First-principles data

formula	case	theory	remark	result
clean m-ZrO2(-111)	surface Zr atom (bonded to 6 O, and to Cl of the adsorbate; 1.4 Å below the adsorbate-free surface's top heavy atom; one of 4 alike) beside intact adsorbed HfCl4, adsorbate coverage of 0.75 per nm²	PBEsol ΔSCF on r²SCAN+rVV10 geometries	its lab check passed, but had no case like this; partly dissociated, with a bond stretched by over 18%; its calibration, in a metal, may not carry over; less sure for a transition metal in a compound	binding energy Eb of the zirconium 3d5/2 level with respect to the vacuum level of the surface without adsorbates (calibrated to one measured line) 186.41 eV
amorphous InGaZnO4 of low density (5.53 g/cm³)	O atom (bonded to 1 Ga and 2 Zn; 3.23 Å from the defect) at an O vacancy (charge +2; the missing O was bonded to 1 In, 1 Ga and 1 Zn; nearest metals Ga at 1.8 Å, Zn at 1.8 Å, In at 2.2 Å, Zn at 2.8 Å and Zn at 3.3 Å)	HSE06 on r²SCAN geometries	such values missed their lab check; a learned potential made the glass	¹⁷O quadrupole coupling constant (C_Q) 4.74 MHz
abstraction reaction GeCl4 + H → GeCl3 + HCl in the gas phase	-	transition-state theory with Eckart tunneling on ωB97M-V//ωB97X-D3(BJ)	-	log₁₀[k∞(100 °C)/(cm³ molec⁻¹ s⁻¹)] -16.2; log₁₀[k∞(200 °C)/(cm³ molec⁻¹ s⁻¹)] -14.9; log₁₀[k∞(300 °C)/(cm³ molec⁻¹ s⁻¹)] -14.0; log₁₀[k∞(400 °C)/(cm³ molec⁻¹ s⁻¹)] -13.4
MoCl2⁺ + S + 2e⁻ channel in electron ionization of gaseous MoSCl2	-	r²SCAN-D4//ωB97X-D3(BJ)	not checked against measurements	thermodynamic threshold (T = 0 K) 13.31 eV